Simulation summary

According to r²SCAN, Tl_i in amorphous SiO2 (charge +1, mean over cells' lowest sites) (remark: this method missed its lab check; a learned potential made the glass) has a NN distance around Tl of 2.88 Å.